Computed values

| formula | symmetry | method | result |
|---|---|---|---|
| AlGe₄La₄Pt₃ | #5 | PET-OMAD-S (machine-learned potential) | G_VRH 34.75 GPa; E_Hill 92.65 GPa; maximum zone-centre phonon frequency ω_max of the modelled cell 351.3 cm-1; E_mix (ref. LaAlGe and LaPtGe, both I41md) -19.98 meV atom⁻¹; Poisson's ratio (Hill) 0.333; aggregate compressional wave velocity V_P 3.945 km/s |
| Cd₂HgSe₂Te | #8 | DFT (PBEsol) | G_VRH 13.97 GPa; E_Hill 38.15 GPa; Poisson's ratio (Hill) 0.366; aggregate compressional wave velocity V_P 3.185 km/s; aggregate shear-wave velocity V_S 1.465 km/s; Debye characteristic temperature from elastic data 157.8 K |
| TaNiCu4 | F-43m | EAM (force field) | G_VRH 56.84 GPa; E_Hill 149.6 GPa; elastic modulus C11 198.6 GPa; elastic modulus C12 104.2 GPa; elastic modulus C44 64.38 GPa; Poisson's ratio (Hill) 0.316 |
| HfIn₃Ta₂Ti₆ | #65 | PET-OMat-S (machine-learned potential) | G_VRH 37.35 GPa; E_Hill 100.2 GPa; Poisson's ratio (Hill) 0.342; aggregate compressional wave velocity V_P 4.259 km/s; aggregate shear-wave velocity V_S 2.086 km/s; Debye characteristic temperature from elastic data 261.9 K |